Calculated properties

compound; case; functional; remark; result
the reaction CH3CH(CH3)OH* → CH3CH(CH3)O* + H* on Ru(0001) precovered with 3.1 Me-amd per nm²; 1.59 nm² cell, Me-amd: N,N'-dimethylacetamidinate; harmonic transition-state theory on RPBE//rev-vdW-DF2; "may be too fast, as any rise to the separated fragments isn't counted; the reactant is unbound in this method, so this means little"; "log10(k1/s⁻¹), forward step, T = 200 °C -9.3; log10(k1/s⁻¹), forward step, T = 300 °C -5.7; log10(k1/s⁻¹), forward step, T = 400 °C -3.2"
bond scission in CCHCHCCHC* to give CCHCHC* and CHC* on Rh(111) with a pre-existing CO adlayer of density 4.0 nm⁻²; surface cell area 1.01 nm²; harmonic transition-state theory on r2SCAN+rVV10//rev-vdW-DF2; "the same calculation in rev-vdW-DF2 missed its lab check on clean surfaces' barriers; the slab's lower magnetic state isn't used"; "log10(k1/s⁻¹), forward step, T = 200 °C -1.1; log10(k1/s⁻¹), forward step, T = 300 °C 1.5; log10(k1/s⁻¹), forward step, T = 400 °C 3.4; log10(k_rev/s⁻¹) at 300 °C, per site at unit coverages 2.1"
the reaction Ni(acac)* → Ni* + acac* on Al-terminated NiAl(100); acac: acetylacetonate; harmonic transition-state theory on optB88-vdW//rev-vdW-DF2; "the same calculation in rev-vdW-DF2 missed its lab check on barriers; the saddle is mainly another motion than the bond's breaking"; "log10(k1/s⁻¹), forward step, T = 200 °C 10.2; log10(k1/s⁻¹), forward step, T = 300 °C 10.7; log10(k1/s⁻¹), forward step, T = 400 °C 11.0; log10(k_rev/s⁻¹) at 300 °C, per site at unit coverages 6.7"
the reaction Ir(CH2CHCHCH2)(Cp)* + O* → Ir(CH2CHCCH2)(Cp)* + OH* on Ir(211) precovered with 7.7 O per nm²; 1.82 nm² cell; harmonic transition-state theory on RPBE//rev-vdW-DF2; may be too fast, as any rise to the separated fragments isn't counted; "log10 k_fwd (s⁻¹ per site, unit coverages) at 200 °C 0.6; log10 k_fwd (s⁻¹ per site, unit coverages) at 300 °C 2.8; log10 k_fwd (s⁻¹ per site, unit coverages) at 400 °C 4.4"
reaction Co(Me-amd)2* → Co(CH3NC(CH2)NCH3)(Me-amd)* + H* on Si-terminated CoSi2(111) precovered with 8.1 H per nm²; 1.49 nm² cell, Me-amd: N,N'-dimethylacetamidinate; harmonic transition-state theory on optB88-vdW//rev-vdW-DF2; "the same calculation in rev-vdW-DF2 missed its lab check on clean surfaces' barriers; it may split as it lands; the layer has a lower arrangement that the search missed; may be too fast, as any rise to the separated fragments isn't counted"; "log10(k1/s⁻¹), forward step, T = 200 °C -1.8; log10(k1/s⁻¹), forward step, T = 300 °C 0.6; log10(k1/s⁻¹), forward step, T = 400 °C 2.2"
HCHO* → HCO* + H* on Mo(110) precovered with 3.6 PF3/nm²; surface cell area 1.12 nm²; harmonic transition-state theory on RPBE//rev-vdW-DF2; -; "log10(k1/s⁻¹), forward step, T = 200 °C 10.8; log10(k1/s⁻¹), forward step, T = 300 °C 11.3; log10(k1/s⁻¹), forward step, T = 400 °C 11.6; log10(k_rev/s⁻¹) at 300 °C, per site at unit coverages 6.4"